Computed values

bare GaN(10-10), band of the umbrella of CH3 bonded to N (mixed with the antisymmetric deformation of CH3 bonded to N; antisymmetric deformation of CH3 bonded to Si; the higher in wavenumber of 2 such; one mode per cell) at the reacting site after the step SiMe3(NMe2) → SiMe3* + NMe2*, cell area 1.0 nm² / rev-vdW-DF2 (remark: the product may have lower forms) / ν̃_harm 1403 cm^-1
Si(100)-(2×1)-H phase with all dimers doubly occupied as H–Si–Si–H, band of the C-H stretch of CH bonded to two C and Hf (8 modes per cell) at the reacting site after the step Si-H* + Hf(MeCp)2Me(OMe) → Si-Hf(MeCp)2(OMe)* + CH4, cell area 1.2 nm² / rev-vdW-DF2 (remark: the product may have lower forms) / intensity-weighted mean harmonic frequency 3135 cm^-1
clean Si0.5Ge0.5(001) (2 × 1), band of the Si-H stretch of SiH bonded to two Ge and Si (one mode per cell) at the reacting site after the step BH3(g) → BH2* + H* (at the two atoms of one dimer (bare Si and bare Si)), cell area 2.5 nm² / rev-vdW-DF2 (remark: the product may have lower forms) / ν̃_harm 2043 cm^-1
bare (111)-oriented Au, gain peak (mostly the umbrella of CH3 bonded to Si) in the infrared difference spectrum (after less before, reacting groups only, field normal to the surface, 20 cm-1 line width) of the step SiMe3(NMe2) → SiMe3* + NMe2*, cell area 1.2 nm² / r2SCAN+rVV10 (remark: such values missed their lab check in r2SCAN+rVV10; the real surface's full reconstruction is left out; the product may have lower forms) / ν̃_harm 1254 cm^-1
(SH + H)/Ge(100)-(2×1) with one pair on every dimer and all pairs oriented alike along the row, band of the Ge-S stretch of SH bonded to Ge (one mode per cell) at the reacting site after the step S-H* + MoO2Cl2 → S-MoO2Cl* + HCl, cell area 1.3 nm² / PBEsol (remark: the product may have lower forms) / ν̃_harm 373 cm^-1
α-cristobalite SiO2(101) with 4.9 single silanols per nm², band of the bend of OH bonded to Hf and O (mixed with the torsion of OH bonded to Si; bend of OH bonded to Hf and Si; the lower in wavenumber of 2 such; 2 modes per cell) at the reacting site after the step O-HfCl3* + H2O2 → O-HfCl2(OOH)* + HCl (earlier: HfCl4 binds at O-H and loses Cl as HCl), 1.6 nm² cell / HSE06-D3(BJ) (remark: such values missed their lab check in r2SCAN+rVV10; the product may have lower forms; less sure, as it couples to atoms that were held) / intensity-weighted mean harmonic frequency 621 cm^-1
β-Si3N4(0001) with surface densities of 6.0 nm⁻² for NH2 and 6.0 nm⁻² for NH, gain peak (mostly the rock of CH3 bonded to O) in the infrared difference spectrum (after less before, reacting groups only, field normal to the surface, 20 cm-1 line width) of the step N-H* + SiPh(OMe)3 → N-SiPh(OMe)2* + MeOH, cell area 1.5 nm² / r2SCAN+rVV10 (remark: such values missed their lab check in r2SCAN+rVV10; the product may have lower forms) / ν̃_harm 1200 cm^-1
a-InGaZnO4 surface at a coverage of 6.9 OH/nm², band of the skeletal bend at C bonded to three C and N (mixed with the skeletal bend at SiH2 bonded to N and O; the 3rd highest in wavenumber of 3 such; one mode per cell) at the reacting site before the step O-H* + O-SiH2(NHtBu)* → (O)2SiH2* + tBuNH2 (earlier: SiH2(NHtBu)2 binds at O-H and loses NHtBu as tBuNH2), cell area 1.2 nm² / r2SCAN+rVV10 (remark: such values missed their lab check in r2SCAN+rVV10; one small patch, and a learned potential made the glass) / ν̃_harm 338 cm^-1 / harmonic wavenumber after deuteration (H → D) 291 cm^-1
hydroxylated (-111)-oriented monoclinic HfO2 surface with 2.3 × 10¹⁴ terminal and 2.3 × 10¹⁴ bridging OH per cm², band of the antisymmetric Hf-O stretch of O bonded to two Hf (one mode per cell) at the reacting site before the step (O)2HfCl2* + H2O → (O)2HfCl(OH)* + HCl (earlier: HfCl4 binds at O-H and loses Cl as HCl, then the grafted group loses Cl as HCl to another O-H), cell area 1.3 nm² / rev-vdW-DF2 (remark: such values missed their lab check in r2SCAN+rVV10) / ν̃_harm 746 cm^-1
hydroxylated alpha-Al2O3 (0001) carrying 15.3 × 10¹⁴ bridging OH/cm², band of the twist of CH2 bonded to two C (one mode per cell) at the reacting site after the step O-H* + Si(nPr)Cl3 → O-Si(nPr)Cl2* + HCl, cell area 1.4 nm² / PBEsol (remark: such values missed their lab check in r2SCAN+rVV10; the product may have lower forms) / ν̃_harm 1269 cm^-1
bare Mo(110), band of the Al-O stretch of O bonded to Al, C and two Mo (mixed with the rock of CH3 bonded to C; skeletal bend at Mo bonded to Al, 10 Mo and O; the lower in wavenumber of 2 such; one mode per cell) at the reacting site after the step AlMe2(OiPr) → AlMe(OiPr)* + Me*, 1.1 nm² cell / PBEsol (remark: such values missed their lab check in r2SCAN+rVV10; the product may have lower forms) / ν̃_harm 411 cm^-1
GaAs (gallium arsenide), vacancy–silicon defect pair (V_As–Si_As), charge 0, C1 symmetry, local vibrational mode: the 2nd highest of 3 / PBEsol at r2SCAN's lattice / harmonic frequency calculated in the 64-atom host supercell with one k-point 383 cm^-1